Calculated properties

Q: What does r2SCAN give for In on Zn's site next to N on O's site in wurtzite ZnO [P63mc] (charge 0, C3v symmetry, local vibrational mode: the highest of 2, mainly a stretch of In-N) (remark: its lab check passed, but had no case like this)?
A: The ν_harm(¹⁵N) − ν_harm(¹⁴N) for isotopic substitution of the defect N is -18.8 1/cm.

Q: What does r2SCAN give for a N-on-O substitution next to an O vacancy in rutile GeO2 [No. 136] (charge +1, nearly C2v symmetry, local vibrational mode: the only one) (remark: its lab check passed, but had no case like this)?
A: The ν_harm(¹⁵N) − ν_harm(¹⁴N) for isotopic substitution of the defect N is -27.0 1/cm.

Task: estimate the r2SCAN result for C on O's site next to Sc on Hf's site in HfZrO4 [Pc] (polar orthorhombic phase, Hf and Zr in alternate (001) planes, charge -1, at a 3-fold site of O, C1 symmetry, local vibrational mode: the only one, mainly a stretch of O-C) (remark: its lab check passed, but had no case like this; may lie within the host's longitudinal optical band).
Answer: harmonic isotope shift ν(¹³C) − ν(¹²C) for substitution of the defect C atom -19.0 1/cm and harmonic wavenumber shift Δν for ¹⁸O-for-¹⁶O substitution at one oxygen atom 1.52 Å from the defect's carbon -9.6 1/cm

Task: estimate the r2SCAN result for a Hf-on-Al substitution next to interstitial N in 2H-AlN (charge +1, C1 but nearly Cs symmetry, local vibrational mode: the only one, mainly a stretch of N-N) (remark: the structure changed as it relaxed).
Answer: ν_harm(¹⁵N) − ν_harm(¹⁴N) for isotopic substitution of the defect N -20.2 1/cm and ¹⁴N → ¹⁵N isotope shift of the harmonic frequency for an N atom 1.36 Å from the defect N atom -21.9 1/cm

Q: What does r2SCAN give for a Se-on-As substitution next to H in an interstitial position in zinc-blende GaAs (charge 0, C3v symmetry, local vibrational mode: the highest of 2, mainly a stretch of Ga-H)?
A: The change in harmonic wavenumber upon deuteration at the defect's H site is -496.7 1/cm and the harmonic frequency ratio r = ω(H)/ω(D) for deuterium substitution of the defect's hydrogen is 1.407.

Q: What does r2SCAN give for an O-on-S substitution next to a Ti-on-Mo substitution in 2H-MoS2 (2H polytype, at the measured lattice, charge -1, Cs symmetry, local vibrational mode: the highest of 3)?
A: The harmonic wavenumber shift Δν on substituting ¹⁸O for ¹⁶O at the defect's oxygen site is -25.7 1/cm.

Q: What does r2SCAN give for an Al-on-Ga substitution next to interstitial N in α-GaN (charge +2, C1 symmetry, local vibrational mode: the 4th highest of 8, in a phonon gap) (remark: its lab check passed, but had no case like this)?
A: The ν_harm(¹⁵N) − ν_harm(¹⁴N) for isotopic substitution of the defect N is -1.6 1/cm and the harmonic wavenumber shift on replacing a nearby ¹⁴N with ¹⁵N is -5.2 1/cm.

Task: estimate the r2SCAN result for a Si-on-Ga substitution next to a Te-on-P substitution in zinc-blende GaP (charge 0, C3v symmetry, local vibrational mode: the 3rd highest of 3, mostly of atoms other than the defect's Si, in a phonon gap) (remark: its lab check passed, but had no case like this).
Answer: Δω_harm (²⁸Si→³⁰Si at defect Si) -0.5 1/cm

Task: estimate the r2SCAN result for a C-on-P substitution next to a P vacancy in zinc-blende InP (charge 0, C1 symmetry, local vibrational mode: the highest of 3, mainly a stretch of In-C).
Answer: harmonic isotope shift ν(¹³C) − ν(¹²C) for substitution of the defect C atom -21.1 1/cm

Task: estimate the r2SCAN result for an O-on-Se substitution next to a W vacancy in 2H-WSe2 [No. 194] (2H polytype, at the measured lattice, charge -2, C1 but nearly Cs symmetry, local vibrational mode: the 2nd highest of 3, an asymmetric W-O-W stretch) (remark: the ground state's spin is unsure).
Answer: harmonic wavenumber shift Δν on substituting ¹⁸O for ¹⁶O at the defect's oxygen site -25.2 1/cm

Task: estimate the r2SCAN result for a N-on-O substitution next to a N-on-O substitution in MgO [No. 225] (charge +2, D2h symmetry, local vibrational mode: the 2nd highest of 2) (remark: its lab check passed, but had no case like this).
Answer: harmonic isotopic shift on replacing both ¹⁴N atoms of the defect with ¹⁵N -9.8 1/cm

Task: estimate the r2SCAN result for a Cl-on-S substitution next to H in an interstitial position in tungstenite (WS2) [No. 194] (2H polytype, at the measured lattice, charge 0, Cs symmetry, local vibrational mode: the highest of 6, mainly a stretch of W-H).
Answer: change in harmonic wavenumber upon deuteration at the defect's H site -679.8 1/cm and harmonic frequency ratio r = ω(H)/ω(D) for deuterium substitution of the defect's hydrogen 1.410

Task: estimate the r2SCAN result for a Mg-on-Si substitution next to a Ti-on-Si substitution in 4H-SiC (4H polytype, charge -1, C1 symmetry, local vibrational mode: the 2nd highest of 4, mostly of atoms other than the defect's Mg, in a phonon gap) (remark: its lab check passed, but had no case like this).
Answer: harmonic isotopic frequency shift on replacing ²⁴Mg with ²⁶Mg at the defect's Mg site -1.7 1/cm and change in harmonic vibrational frequency when carbon-13 replaces one carbon-12 atom 2.07 Å from the defect's magnesium -16.0 1/cm

Q: What does r2SCAN give for a vacancy of Be next to interstitial H in wurtzite BeO [P63mc] (charge 0, C1 symmetry, local vibrational mode: the only one, mainly a stretch of O-H) (remark: a nearby empty level may soften the modes too much)?
A: The change in harmonic wavenumber upon deuteration at the defect's H site is -915.2 1/cm, the harmonic frequency ratio r = ω(H)/ω(D) for deuterium substitution of the defect's hydrogen is 1.374 and the harmonic wavenumber shift Δν for ¹⁸O-for-¹⁶O substitution at one oxygen atom 0.99 Å from the defect's hydrogen is -10.7 1/cm.